Simulation summary

SevenNet-0 (machine-learned potential) gives Cd3Se2Te (P3m1) a cell volume per atom of 32 Å^3/atom.
PBEsol gives La2Ni4ZnGe3 (P-4m2, tetragonal) a cell volume per atom of 17 Å^3/atom.
r2SCAN0 predicts that AuGaTe2 (I-42d, tetragonal) (+3.6% uniaxial strain along [110]) has a cell volume per atom of 30 Å^3/atom.
SevenNet-0 (machine-learned potential) gives Ta3Pd2 (I4/mmm, tetragonal) (+1% biaxial strain in the (001) plane) a cell volume per atom of 17 Å^3/atom.
r2SCAN gives AgTi5 (P-6m2) a cell volume per atom of 17 Å^3/atom.
r2SCAN+D3(BJ) gives Sb3InSe2S2Te2 (Cm, monoclinic) a cell volume per atom of 27 Å^3/atom.
HSE06 gives Mg5TiSn2 (C222) a cell volume per atom of 21 Å^3/atom.
optB88-vdW predicts that Rh7Al (Fm-3m, cubic) has a cell volume per atom of 14 Å^3/atom.
PET-MAD-S 1.6 (machine-learned potential) gives In6P2As3Sb (P3m1, trigonal) a cell volume per atom of 28 Å^3/atom.
PBEsol gives HfZr2RuN4 (I4/mmm, tetragonal) a cell volume per atom of 11 Å^3/atom.
HSEsol gives Hg2Mn2S3Te (Pm, monoclinic) a cell volume per atom of 24 Å^3/atom.
r2SCAN predicts that ZrNbC (P-62m, hexagonal) has a cell volume per atom of 14 Å^3/atom.